At the r2SCAN-D4//ωB97X-D3(BJ) level, the gas-phase ion-pair formation e⁻ + LaCl2(NEtMe) → LaCl(NEtMe)⁺ + Cl⁻ + e⁻ (remark: not checked against measurements) shows a thermochemical onset at 0 K of 6.87 eV.

At the ωB97M-V//ωB97X-D3(BJ) level, dissociative electron attachment to gas-phase NiHBr yielding Br⁻ and NiH (remark: not checked against measurements) shows a thermochemical onset at 0 K of -0.48 eV.

At the CCSD(T)//ωB97X-D3(BJ) level, the gas-phase dissociative electron attachment e⁻ + Pt(OH) → Pt⁻ + OH (remark: not checked against measurements) shows a thermochemical onset at 0 K of 0.95 eV.

At the B2GP-PLYP-D3(BJ)//ωB97X-D3(BJ) level, the gas-phase dissociative ionization e⁻ + B(OEt) → B⁺ + OEt + 2 e⁻ (remark: not checked against measurements; a structure keeps a stray imaginary mode) shows a thermochemical onset at 0 K of 14.67 eV.

According to r2SCAN-D4//ωB97X-D3(BJ), the gas-phase electron-impact dissociative ionization PH(NH₂) + e⁻ → NH₂⁺ + PH + 2e⁻ (remark: not checked against measurements; a structure keeps a stray imaginary mode) has a thermochemical onset at 0 K of 14.26 eV.

At the CCSD(T)//ωB97X-D3(BJ) level, the SbH + Cl⁺ + 2e⁻ channel in the electron ionization of gas-phase SbHCl (remark: not checked against measurements) shows a thermochemical onset at 0 K of 15.95 eV.

At the r2SCAN-D4//ωB97X-D3(BJ) level, the gas-phase dissociative ionization e⁻ + RuCpCl(CO) → RuCpCl⁺ + CO + 2 e⁻ (remark: not checked against measurements) shows a thermochemical onset at 0 K of 9.41 eV.

At the B2GP-PLYP-D3(BJ)//ωB97X-D3(BJ) level, the SH⁻ + La DEA channel of gaseous La(SH) (remark: not checked against measurements; spin-contaminated; an atom's spin-orbit lowering may be too small) shows a thermochemical onset at 0 K of 1.73 eV.

At the CCSD(T)//ωB97X-D3(BJ) level, the gas-phase dissociative ionization e⁻ + ZnMe(NEtMe) → Zn(NEtMe) + CH3⁺ + 2 e⁻ (remark: not checked against measurements) shows a thermochemical onset at 0 K of 13.15 eV.

At the B2GP-PLYP-D3(BJ)//ωB97X-D3(BJ) level, the gas-phase ion-pair formation e⁻ + SiF3(Me-amd) → SiF2(Me-amd)⁺ + F⁻ + e⁻ (Me-amd: N,N'-dimethylacetamidinato) (remark: not checked against measurements) shows a thermochemical onset at 0 K of 8.28 eV.

At the B2GP-PLYP-D3(BJ)//ωB97X-D3(BJ) level, the gas-phase dissociative electron attachment e⁻ + WO2(OEt)2 → WO(OEt)2⁻ + O (remark: not checked against measurements) shows a thermochemical onset at 0 K of 6.70 eV.

According to B2GP-PLYP-D3(BJ)//ωB97X-D3(BJ), the gas-phase dissociative ionization e⁻ + GaMe(OH2) → Ga(OH2)⁺ + CH3 + 2 e⁻ (remark: not checked against measurements) has a thermochemical onset at 0 K of 7.72 eV.

According to ωB97M-V//ωB97X-D3(BJ), the reaction Hf(O)H(g) + e⁻ → HfH⁺(g) + O(g) + 2e⁻ (remark: not checked against measurements; spin-contaminated) has a thermochemical onset at 0 K of 14.38 eV.

At the ωB97M-V//ωB97X-D3(BJ) level, the gas-phase dissociative ionization e⁻ + SiCl2(PH3) → SiCl(PH3) + Cl⁺ + 2 e⁻ (remark: not checked against measurements) shows a thermochemical onset at 0 K of 17.23 eV.

At the PBE0-D3(BJ)//ωB97X-D3(BJ) level, the dissociative attachment process e + H₂O₂ → H + HO₂⁻ in the gas phase (parent molecule: hydrogen peroxide) (remark: not checked against measurements) shows a thermochemical onset at 0 K of 2.69 eV.

At the CCSD(T)//ωB97X-D3(BJ) level, the ReO₂ + Cl⁺ + 2e⁻ channel in the electron ionization of gas-phase ReO₂Cl (remark: not checked against measurements; some of this molecule's thresholds have a large triples correction) shows a thermochemical onset at 0 K of 17.67 eV.

According to B2GP-PLYP-D3(BJ)//ωB97X-D3(BJ), the gas-phase dissociative ionization e⁻ + ZnEtPh → ZnPh⁺ + C2H5 + 2 e⁻ (remark: not checked against measurements) has a thermochemical onset at 0 K of 9.87 eV.

At the ωB97M-V//ωB97X-D3(BJ) level, the gas-phase dissociative ionization e⁻ + WF5(NH2) → WF5⁺ + NH2 + 2 e⁻ (remark: not checked against measurements) shows a thermochemical onset at 0 K of 12.41 eV.

According to CCSD(T)//ωB97X-D3(BJ), the gas-phase ion-pair formation e⁻ + SnH2(CF3) → SnH2⁺ (as loosely held pieces) + CF3⁻ + e⁻ (remark: not checked against measurements) has a thermochemical onset at 0 K of 7.63 eV.

According to ωB97M-V//ωB97X-D3(BJ), the gas-phase dissociative ionization e⁻ + RuCl → Ru + Cl⁺ + 2 e⁻ (remark: not checked against measurements; unsure, as CCSD(T) disagrees; includes a large, rough spin-orbit shift; an atom's spin-orbit lowering may be too small) has a thermochemical onset at 0 K of 16.93 eV.

At the r2SCAN-D4//ωB97X-D3(BJ) level, the gas-phase dissociative ionization e⁻ + SnEt2Cl2 → SnEt2Cl⁺ + Cl + 2 e⁻ (remark: not checked against measurements) shows a thermochemical onset at 0 K of 10.80 eV.

At the r2SCAN-D4//ωB97X-D3(BJ) level, the gas-phase ion-pair formation e⁻ + Zr(CF3)(OMe)3 → Zr(CF3)(OMe)2⁺ (rearranged) + OCH3⁻ + e⁻ (remark: not checked against measurements) shows a thermochemical onset at 0 K of 8.52 eV.

According to ωB97M-V//ωB97X-D3(BJ), the gas-phase dissociative electron attachment e⁻ + ZnEt2(OH2) → ZnEt(OH2) + C2H5⁻ (remark: not checked against measurements) has a thermochemical onset at 0 K of 3.17 eV.

According to ωB97M-V//ωB97X-D3(BJ), the gas-phase ion-pair formation e⁻ + Al2Cl6 → AlCl3⁺ + AlCl3⁻ + e⁻ (remark: not checked against measurements) has a thermochemical onset at 0 K of 11.49 eV.

At the B2GP-PLYP-D3(BJ)//ωB97X-D3(BJ) level, dissociative electron attachment to gas-phase WHCl yielding Cl⁻ and WH (remark: not checked against measurements) shows a thermochemical onset at 0 K of 0.93 eV.

According to r2SCAN-D4//ωB97X-D3(BJ), the Mo(CO) + H⁺ + 2e⁻ channel in the electron ionization of gas-phase MoH(CO) (remark: not checked against measurements) has a thermochemical onset at 0 K of 16.30 eV.

According to ωB97M-V//ωB97X-D3(BJ), the gas-phase dissociative electron attachment e⁻ + LaCl3(C2H4) → LaCl2(C2H4) + Cl⁻ (remark: not checked against measurements) has a thermochemical onset at 0 K of 1.24 eV.

According to CCSD(T)//ωB97X-D3(BJ), the gas-phase dissociative ionization e⁻ + SiMe3(NCO) → SiMe2(NCO)⁺ + CH3 + 2 e⁻ (remark: not checked against measurements) has a thermochemical onset at 0 K of 10.54 eV.

At the ωB97M-V//ωB97X-D3(BJ) level, Ag⁺ production in the gas phase through e⁻ + AgI → Ag⁺ + I + 2e⁻ (remark: not checked against measurements; includes a large, rough spin-orbit shift) shows a thermochemical onset at 0 K of 9.72 eV.

According to B2GP-PLYP-D3(BJ)//ωB97X-D3(BJ), the fragmentation of an isolated SnH₃(NiPr₂) molecule into SnH₃⁻ and NiPr₂ upon electron attachment (remark: not checked against measurements) has a thermochemical onset at 0 K of 0.75 eV.

According to B2GP-PLYP-D3(BJ)//ωB97X-D3(BJ), the gas-phase dissociative electron attachment e⁻ + SeH(OtBu) → SeH⁻ + OtBu (remark: not checked against measurements) has a thermochemical onset at 0 K of 0.16 eV.

At the B2GP-PLYP-D3(BJ)//ωB97X-D3(BJ) level, the gas-phase dissociative electron attachment e⁻ + Pt(MeCp)Me2 → PtMe2⁻ + MeCp (remark: not checked against measurements) shows a thermochemical onset at 0 K of 1.62 eV.